At the BLYP level, NbZrO4 (space group P-4m2) (+2.4% biaxial strain in the (001) plane) (remark: doubtful: the average over energy may be far from the value at the Fermi level itself, and can even change the other way) shows a near-Fermi-level density of states (DOS, window half-width ≈ 0.2 eV) of 0.677 states/eV per atom.